Computed values

When Cu4Mn2SiGeS8 (space group Pm) is calculated with LDA, the net moment is 0.62 μB/atom.
We ran HSE06@PBE on CsBrF (space group I4/mmm, no. 139) and found that its calculated band gap is 3.81 eV.
We ran PBE+D3(BJ) on a sheet of InGaSSe (space group R3m) (3 layers) (remark: doubtful) and found that its ionization energy is 5.72 eV.
We ran PET-OMat-S+D3(BJ) (machine-learned potential) on the point defect Al_Si (site 2 of 2) in 4H-silicon carbide (1 of 16 replaced) and found that its substitution energy is 1.63 eV.
We ran PET-OMat-S (machine-learned potential) on the point defect As_Te× (site 3 of 3) in As₂Te₃ (arsenic(III) telluride) (space group C2/m, no. 12) (Te-rich limit, 30-atom supercell) (remark: doubtful: it includes the strain energy of another functional's geometry) and found that its defect formation energy is 0.26 eV.
When an epsilon-FeSi-type nickel monosilicide(001) slab (t_film = 11.3 Å) is calculated with PBE, the surface energy is 0.82 J/m2.
We ran r2SCAN on an ordered Hf₀.₅Ti₀.₅N(010) slab (space group Pmmn, no. 59) (t_film = 4.4 Å) and found that its density of states within about 0.2 eV of the Fermi level is 0.432 states/eV per atom.
When the (10-10) surface of Pt2Al3 (space group P-3m1) (14.6 Å film) is calculated with PBEsol, the mean distance to the nearest neighbour is 2.490 Å, the distance between the film's outermost nuclei is 13.12 Å and the shortest distance between two atoms is 2.440 Å.
When YSn3 (space group Pm-3m) is calculated with optB86b-vdW (remark: doubtful: the k-mesh, or the interpolation on it, may be too coarse), the density of states within about 0.2 eV of the Fermi level is 0.499 states/eV per atom.
We ran LDA+SOC on a (100) film of BaZn2Sn2 (about 7 Å thick, with Cs for the outermost Ba) and found that its work function is 3.75 eV.
Measurements on Bi2Te3 (R-3m) find a hole mass of 0.2 m_e (300 K). We ran r2SCAN+D3(BJ) on Bi₂Te₃ (bismuth(III) telluride) (space group R-3m, no. 166) and found that its hole mass (harmonic mean over directions) is 0.070 m_e.
When Ni substituting for Zn in MgCdZnO3 (space group Cm) (1 in 6) is calculated with r2SCAN+rVV10, the net spin moment of the cell is 2.058 μB and the largest spin moment on one atom is 1.591 μB.
We ran PET-OMAD-S (machine-learned potential) on Ru₄Al₃Ge (space group Im-3m, no. 229) and found that its bulk modulus is 211 GPa.
When a face-centered cubic ruthenium metal(111) slab (t_film = 13.0 Å) is calculated with revPBE, the density of states within about 0.2 eV of the Fermi level is 1.269 states/eV per atom.
We ran LDA on the point defect Te_S (site 2 of 2) in MoSeS (molybdenum sulfide selenide) (space group C2/m, no. 12) (1 of 8 replaced) and found that its substitution energy is 1.54 eV.
When Mo2S3Se (space group P21/m) is calculated with rev-vdW-DF2 (remark: doubtful), the mean electron mass is 0.60 m_e.